DFT results

When MoOS (R3m, #160) is calculated with hybrid DFT (HSE06), the theoretical band gap is 1.37 eV.
When Ga₅Sb₄P (I-4, #82) (temperature: 900, bands: hse06, carriers: electrons, doping: 19) is calculated with r2SCAN's bands fitted to HSE06's (with spin-orbit coupling), the band gap of the bands used, in HSE06 with spin-orbit coupling is 0.87 eV.